DFT results

hawleyite (CdS)
functional: Stillinger-Weber (force field)
energy difference ΔE with respect to the wurtzite phase: 0.00 meV/atom

BN [P63/mmc]
functional: GFN1-xTB (tight binding)
energy difference ΔE with respect to the wurtzite phase: 1956 meV/atom

ZnSe [P63/mmc]
functional: LAK
energy difference ΔE with respect to the wurtzite phase: 422.1 meV/atom

CdSe [Fm-3m]
functional: AM05
remark: doubtful: it includes the strain energy of another functional's geometry
energy difference ΔE with respect to the wurtzite phase: 128.9 meV/atom